Computed values

SevenNet-0 (machine-learned potential) gives Ni₄CuCo₃ in P4/mmm, #123 a lowest optical phonon at the zone centre (negative if imaginary) of 66.12 cm⁻¹. PET-OMAD-S (machine-learned potential) predicts that SnMo₂C in R3m, #160 has a volume of 14.4 Å³ per atom.